{"formula": "InSb3Se6", "case": "sheet", "xc": "PBEsol+D3(BJ)", "remark": "doubtful", "E_vac − E_VBM [eV]": 5.2}
{"formula": "Hf2S4Se3TeTi2", "case": "two-dimensional crystal, uniaxial strain εxx = +0.75%, x ∥ shortest lattice vector", "xc": "revPBE", "remark": "doubtful", "E_vac − E_VBM [eV]": 5.3}